Crystal	System	Functional	Remark	Result
bare θ-TaN(0001), ending in Ta	N atom (in C4H12NSi; bonded to 2 C and Si, and to Ta of the surface) of reacted SiMe2(NMe2)2 (split into C4H12NSi (on Ta) and C2H6N (on Ta)), coverage 1.12 per nm²	PBEsol ΔSCF on r2SCAN+rVV10 geometries	not checked against measurements; the surface is metastable, as it has a lower form; other products may be lower	core-level N 1s binding-energy shift (relative to N bonded to 2 C and Si in gaseous SiMe2(NMe2)2, after adding the adsorbate-free surface's work function) 0.56 eV
pristine (0001) facet of β-phase Si<sub>3</sub>N<sub>4</sub>	N atom (bonded to 2 C and Hf, and to Si of the surface; one of 2 alike) of intact adsorbed HfCp(NMe2)3, coverage 0.67 per nm²	PBEsol ΔSCF on r2SCAN+rVV10 geometries	not checked against measurements; the surface is metastable, as it has a lower form; partly dissociated, with a bond stretched by over 18%; at best metastable, as a reacted form is lower	core-level N 1s binding-energy shift (relative to N bonded to 2 C and Hf in gaseous HfCp(NMe2)3, a mean over 3 such atoms) 1.83 eV
bare TiN(100)	N atom (in C10H24N3W; bonded to C and W) of the adsorbed product of the step W(NtBu)2(NMe2)2 → W(NtBu)2(NMe2)* + NMe2*, coverage 0.86 per nm²	r2SCAN ΔSCF on r2SCAN+rVV10 geometries	not checked against measurements; the product may have lower forms	core-level N 1s binding-energy shift (relative to N bonded to C and W in gaseous W(NtBu)2(NMe2)2, after adding the adsorbate-free surface's work function) -1.93 eV; initial-state part of the N 1s shift (relative to N bonded to C and W in gaseous W(NtBu)2(NMe2)2, after adding the adsorbate-free surface's work function) 0.05 eV; final-state (screening) part of the N 1s shift (relative to N bonded to C and W in gaseous W(NtBu)2(NMe2)2, after adding the adsorbate-free surface's work function) -1.98 eV
OH-terminated bixbyite In<sub>2</sub>O<sub>3</sub>(111) with a bridging OH density of 3.4 nm⁻²	N atom (in C8H25HfN4; bonded to H, 2 C and Hf; donating an H bond to O) of reacted Hf(NMe2)4 (turned into C8H25HfN4 (with H from the slab, on In and O)), coverage 0.56 per nm²	r2SCAN ΔSCF on r2SCAN+rVV10 geometries	not checked against measurements; other products may be lower	core-level N 1s binding-energy shift (relative to N bonded to 2 C and Hf in gaseous Hf(NMe2)4) 0.53 eV; initial-state part of the N 1s shift (relative to N bonded to 2 C and Hf in gaseous Hf(NMe2)4) 1.06 eV; final-state (screening) part of the N 1s shift (relative to N bonded to 2 C and Hf in gaseous Hf(NMe2)4) -0.53 eV
ZrO<sub>2</sub>(-111) (monoclinic, hydroxylated, bridging OH at 4.5 nm⁻²)	N atom (in C16H41HfN4; bonded to 2 C and Hf; N-C 1.46 to 1.47 Å, N-Hf 2.03 Å) of reacted Hf(NEt2)4 (turned into C16H41HfN4 (with H from the slab, on O)), coverage 0.56 per nm²	PBEsol ΔSCF on r2SCAN+rVV10 geometries	not checked against measurements; other products may be lower	core-level N 1s binding-energy shift (relative to N bonded to 2 C and Hf in gaseous Hf(NEt2)4) -0.30 eV
amorphous Al<sub>2</sub>O<sub>3</sub> with a surface OH density of 7.2 nm⁻²	N atom (bonded to 2 H and C, and to Al of the surface; donating an H bond to O) of intact adsorbed (3-aminopropyl)triethoxysilane, coverage 0.45 per nm²	PBEsol ΔSCF on r2SCAN+rVV10 geometries	not checked against measurements; one small patch, and a learned potential made the glass; the surface is metastable, as it has a lower form	core-level N 1s binding-energy shift (relative to N bonded to 2 H and C in gaseous APTES) 0.59 eV
monoclinic ZrO<sub>2</sub>(010) slab contacted on both sides by TiN(001), with a surplus of 5.5 O atoms nm⁻²	N atom (bonded to 1 C at 1.32 Å and 5 Ti at 2.26 to 2.46 Å; bonded to the added C; in the electrode's outer plane) at interstitial C (1.3 Å outside the electrode's outer plane) in a stack	PBEsol ΔSCF on r2SCAN geometries	atoms' shifts narrowly missed their lab check; one small model of the interface	core-level N 1s binding-energy shift (relative to the same atom without the defect) 1.60 eV; initial-state part of the N 1s shift (relative to the same atom without the defect) 0.91 eV; final-state (screening) part of the N 1s shift (relative to the same atom without the defect) 0.69 eV
hydroxylated monoclinic HfO2(-111), with 2.3 terminal OH and 2.3 bridging OH per nm²	N atom (in C6H18N3Sn; bonded to 2 C and Sn) of the adsorbed product of the step O-H* + Sn(NMe2)4 → O-Sn(NMe2)3* + HNMe2, coverage 0.76 per nm²	HSE06 ΔSCF on r2SCAN+rVV10 geometries	not checked against measurements; the product may have lower forms	core-level N 1s binding-energy shift (relative to N bonded to 2 C and Sn in gaseous Sn(NMe2)4) -0.43 eV
h-BN	C substituting for B, at the measured lattice, charge -1, atom: N with 2 B at 1.43 Å and 1 C at 1.49 Å, 1.5 Å from the defect	HSE06 ΔSCF on r2SCAN geometries	such values missed their lab check	core-level N 1s binding-energy shift (relative to the perfect crystal) -1.16 eV
SiO2 on the polar faces of Al0.25Ga0.75N	N atom (bonded to 1 Al at 1.90 Å and 3 Ga at 1.95 to 1.97 Å; 3.9 Å from the defect's centre; 5.9 Å into the Al0.25Ga0.75N from the interface at the N face (000-1) of Al0.25Ga0.75N) at interstitial H (charge -1; 4.5 Å into the Al0.25Ga0.75N from the interface at the N face (000-1) of Al0.25Ga0.75N) in a stack	HSE06 ΔSCF	atoms' shifts narrowly missed their lab check; one small model of the interface	core-level N 1s binding-energy shift (relative to the mean line inside the Al0.25Ga0.75N without the defect) -0.30 eV
α-cristobalite SiO2(101) with 4.9 F per nm²	N atom (bonded to 2 H and N) of intact adsorbed N2H4, coverage 0.61 per nm²	PBEsol ΔSCF on r2SCAN+rVV10 geometries	not checked against measurements	core-level N 1s binding-energy shift (relative to N bonded to 2 H and N in gaseous N2H4) 1.13 eV
adsorbate-free wurtzite-type ZnO(10-10)	N atom (in FN; bonded to F, and to O of the surface) of reacted NF3 (split into FN (on O) and 2 × F (on Zn)), coverage 0.75 per nm²	r2SCAN ΔSCF on r2SCAN+rVV10 geometries	not checked against measurements; other products may be lower; less sure, as electrons probably drifted into a level that the hole pulls down; functionals disagree widely	core-level N 1s binding-energy shift (relative to N bonded to 3 F in gaseous NF3) -6.40 eV; final-state (screening) part of the N 1s shift (relative to N bonded to 3 F in gaseous NF3) -4.88 eV
Si3N4 on the polar faces of Al0.25Ga0.75N	N atom (bonded to 2 Si at 1.60 to 1.64 Å with an angle of 131°; 1.8 Å from the defect's centre; 3.7 Å into the amorphous Si3N4 from the interface at the N face (000-1) of Al0.25Ga0.75N) at an N vacancy (charge -1; 2.3 Å into the amorphous Si3N4 from the interface at the N face (000-1) of Al0.25Ga0.75N) in a stack	r2SCAN ΔSCF on HSE06 geometries	atoms' shifts narrowly missed their lab check; one small model of the interface; includes a wider rearrangement of the stack; a bond of the stack has broken; a lower structure may be missing	core-level N 1s binding-energy shift (relative to the same atom without the defect) -1.40 eV
hydroxyl-terminated hexagonal La<sub>2</sub>O<sub>3</sub>(0001) with a surface OH density of 10.0 nm⁻²	N atom (in C4H12N2Ti; bonded to 2 C and Ti; accepting an H bond from O; one of 2 alike) of the adsorbed product of the step O-H* + O-Ti(NMe2)3* → (O)2Ti(NMe2)2* + HNMe2 (earlier: Ti(NMe2)4 binds at O-H and loses NMe2 as HNMe2), coverage 0.83 per nm²	PBEsol ΔSCF on r2SCAN+rVV10 geometries	not checked against measurements; one of several forms of this termination; the surface is metastable, as it has a lower form; the product may have lower forms; a little less sure, as it converged slowly	core-level N 1s binding-energy shift (relative to N bonded to 2 C and Ti in gaseous Ti(NMe2)4) -1.32 eV
Si<sub>3</sub>N<sub>4</sub>/GaN (polar faces)	N atom (bonded to 3 Ga at 1.84 to 1.86 Å; 2.6 Å from the defect's centre; 0.9 Å into the GaN from the interface at the N face (000-1) of GaN) at interstitial H (charge -1; 1.0 Å into the amorphous Si3N4 from the interface at the N face (000-1) of GaN) in a stack	r2SCAN ΔSCF on HSE06 geometries	atoms' shifts narrowly missed their lab check; one small model of the interface	core-level N 1s binding-energy shift (relative to the mean line inside the GaN without the defect) -1.49 eV
bare Pd(111) surface	N atom (in C6H14NSi; bonded to 2 C and Si) of reacted SiH3(NiPr2) (split into C6H14NSi (on Pd) and 3 × H (on Pd)), coverage 0.95 per nm²	RPBE ΔSCF on r2SCAN+rVV10 geometries	not checked against measurements; other products may be lower	core-level N 1s binding-energy shift (relative to N bonded to 2 C and Si in gaseous SiH3(NiPr2), after adding the adsorbate-free surface's work function) -0.51 eV